Simulation summary

Mn on the Sc site at the Σ5 (210)[001] symmetric tilt grain boundary of L1_2 Al3Sc, areal solute density 0.89 atoms/nm² by GGA-PBEsol (remark: not checked against measurements) => energy of segregation from the same kind of site in bulk Al3Sc to the most stable site (negative if bound) -0.36 eV